Simulation summary

formula, space group, case, functional, remark, result
α-cristobalite SiO2(101) with 4.9 single silanols per nm², -, "etch step (*O)Si(OH)3 + HF(g) → *OH + SiF(OH)3(g) (HF breaking the last Si-O back bond; once the site has reacted with 2 H2O), 1.63 nm² cell", HSE06-D3(BJ)//r2SCAN+rVV10, not checked against measurements, "adsorption energy of the pre-reaction complex (negative if exothermic) -0.71 eV; energy of the separated products relative to the separated reactants 0.40 eV; ΔE_rxn (separated reactants → separated products, best site found) 0.30 eV; ΔE_rxn from isolated reactants to adsorbed products (before desorption) -0.80 eV; desorption energy E_des of the volatile product 1.20 eV"
4H-SiC, P63mc, "B on Si's site, 4H polytype, charge -1, on the Si site with 4 C at 1.89 to 1.90 Å, atom: Si with 4 C at 1.88 to 1.91 Å, 3.0 Å from the defect", PBEsol ΔSCF on r2SCAN geometries, such values missed their lab check; the frozen core may make Si's shifts 10 to 20% too large, ΔEB(Si 2p) relative to the same site in the perfect lattice -0.48 eV; Si 2p core-level shift with respect to the site-averaged pristine bulk value -0.46 eV